Computed values

* cubic HgNb₆Sn in Pm3̄, no. 200: SevenNet-l3i5 (machine-learned potential) cell volume per atom 19.0 Å3/atom
* rhombohedral IGZO in R3m, no. 160, (112̄0)-oriented surface, 8.4 Å slab: HSE06+D3(BJ)-ATM calculated band-gap energy 2.88 eV [lab value: bulk InGaZnO4 (R-3m): band gap = 3.5 eV (single crystal)]
* HfSTe, Bi_Te in a sheet, Bi doping level: 8.33%: RPBE (remark: doubtful) work function Φ 4.67 eV
* cubic Cu₃InY₄ in Im3̄m, no. 229: WC (remark: doubtful: it includes the strain energy of another functional's geometry) formation energy referenced to the Pm3̄m phases of YCu and YIn 58.10 meV/atom
* monoclinic HfS₄Zr in Pc, no. 7: PBEsol (remark: doubtful) average electronic part of the relative permittivity 12.78, static refractive index n(0) averaged over directions 3.575
* Mg4Sn3SiN8 in P3m1: MACE-MPA-0 (machine-learned potential) ΔHf -0.47 eV atom⁻¹
* rhombohedral CdN₂Zr in R3̄m, no. 166, neutral Vac_Cd, 28-atom cell, μi = μi(pure element): MACE-MPA-0 (machine-learned potential) energy of formation 0.79 eV
* orthorhombic Hf₂O₈TiZr in Cmm2, no. 35, (010)-oriented surface, 3.4 Å slab: PBE work function Φ 5.67 eV
* hexagonal Ag₄AlIn₃ in P6̄m2, no. 187: PBE (remark: doubtful) formation energy referenced to the P6̄m2 phases of AgAl and AgIn 22.31 meV/atom
* beta-brass (CuZn) in Pm-3m, (110) surface, 12.4 Å film: PBE+D3(BJ) work function Φ 4.69 eV
* Sr2TiSnO6 in I4/m, (100) surface, 8.5 Å film: PBEsol ionization potential (IP) 6.28 eV
* tetragonal Nb₃Sb in P4₂/mmc, no. 131, biaxially strained by -2.4% in the (001) plane: PBE D(E) averaged from about 0.4 eV below to about 0.4 eV above EF 0.557 states/eV per atom
* PbZnSeTe in R3m, neutral Te-on-Pb antisite, 28-atom cell: HSE06@PBE calculated largest spacing between adjacent energy levels near the Fermi level 0.708 eV, calculated energy of the lowest unoccupied state relative to the highest occupied state 0.708 eV
* nickel monoaluminide, film, in (110) orientation,, approx. thickness 8 Å, Si instead of the outermost Al: PBE D(E) averaged from about 0.2 eV below to about 0.2 eV above EF 0.446 states/eV per atom
* triclinic NbS₃SeW in P1, no. 1, Br_Se (next to 2 Nb and 1 W), 1 of 4 replaced: r2SCAN+D3(BJ) cell length a 3.281 Å, length of lattice vector b 5.698 Å, lattice constant c 12.80 Å, doped-site bond distance d_avg, averaged over the 3 nearest neighbours 2.622 Å, relative change in volume per atom -0.163 %
* trigonal AsGaInN in P3m1, no. 156, (112̄0)-oriented surface, 7.4 Å slab: PBE surface energy -0.19 J m-2